crystal & symmetry & system & method & result \\
\hline
rock-salt NTi & Fm-3m & dilute solid solution of oxygen & r²SCAN & N-site substitutional solution enthalpy of O -4.61 eV; ΔH$_{sol}$(O on N site) at saturation 0.03 eV; relaxation volume of O on the N site 1.0 Å3 \\
Cs2CuAlCl2F4 & P21/m & - & HSE & computed E$_{g}$ 4.88 eV \\